| Formula | Symmetry | Theory | Remark | Density of states within about 0.4 eV of the Fermi level [states/eV per atom] |
|---|---|---|---|---|
| MgSc2Ni | P4/mmm | r2SCAN | - | 0.705 |
| Bi₆CaSr | P4/mmm | HSE12s | doubtful | 0.483 |
| Pt5S3Se6Te | P3m1 | r²SCAN+D3(BJ) | - | 0.240 |
| PtTa₄ | I4/m | HSE06 | - | 0.575 |